Calculated properties

Ta2NbCN2 (Cm), Cm order with 44% unlike pairs by DFT-r2SCAN => density of states within about 0.4 eV of the Fermi level 0.206 states/eV per atom
Fe13Ni3 (P4/mmm) by WC => density of states within about 0.4 eV of the Fermi level 1.034 states/eV per atom, spin polarisation near the Fermi level -31.77 %, largest spin moment on one atom 2.624 μB
SnZnSe2 (P4mm), under 2 GPa pressure by DFT (LDA) => density of states within about 0.4 eV of the Fermi level 0.269 states/eV per atom
VW2N3 (R32), under biaxial strain of +2.4% in the (0001) plane by DFT-PBE => density of states within about 0.4 eV of the Fermi level 0.521 states/eV per atom
Sn8SSe5Te2 (Pm), lattice parameters set to Ge8SSe5Te2 values by DFT (LDA) => density of states within about 0.4 eV of the Fermi level 0.102 states/eV per atom
CoAl (R-3m), spin-unpolarized by DFT-PBE => density of states within about 0.4 eV of the Fermi level 1.085 states/eV per atom, energy relative to the ferromagnetic start 20.74 meV per Co atom
Pb2SnSe3 (Pmmm), under 1.5 GPa pressure by DFT-PBEsol => density of states within about 0.4 eV of the Fermi level 0.401 states/eV per atom
Zr4Nb2CN5 (Pm), ε_biax = +2% in the (100) plane, all other strains zero by DFT-PBEsol => density of states within about 0.4 eV of the Fermi level 0.357 states/eV per atom, energy relative to the unstrained cell 18.10 meV/atom, mean in-plane stress, positive in tension 12.24 GPa
TaNb5N6 (C2/m), +1% biaxial strain in the (001) plane by DFT-PBEsol => density of states within about 0.4 eV of the Fermi level 0.392 states/eV per atom, mean in-plane stress, positive in tension 6.242 GPa
WTi3Se5Te3 (P3m1), under 1 GPa pressure by DFT-PBE => density of states within about 0.4 eV of the Fermi level 0.529 states/eV per atom
VMo3Te2S6 (Pm) by rev-vdW-DF2 => density of states within about 0.4 eV of the Fermi level 0.399 states/eV per atom
W2Mo2SeTe7 (Pm), under biaxial strain of +1% in the (001) plane by DFT-r2SCAN => density of states within about 0.4 eV of the Fermi level 0.287 states/eV per atom